ZnMgS2 [I-42d]; DFT-r2SCAN; energy of formation: -1.30 eV/atom
Bi2Rh2VY [Pmn21]; DFT-r2SCAN; energy of formation: -0.53 eV/atom